- CoSi2(001)/Si0.5Ge0.5(001) interface with interstitial O, sheet concentration of 1.62×10¹⁴ atoms/cm²: HSE06 (remark: the contact is strongly strained; an idealized interface; the same calculation in r2SCAN failed its lab check) interstitial site energy in the bulk-like region of Si0.5Ge0.5, referenced to the main interfacial site 0.11 eV, E_rel of the interface interstitial vs. the main interface site 0.00 eV, interstitial site energy in the bulk-like region of CoSi2, referenced to the main interfacial site 1.15 eV
- amorphous SiO2/largely crystalline HfO2 with an oxide layer of 75% Y and 25% Ge: r2SCAN (remark: a learned potential made the glass) V_t shift -0.322 V, thickness added by the inserted layer 2.603 Å, relative energy per cation (crystalline oxide = 0) -0.008 eV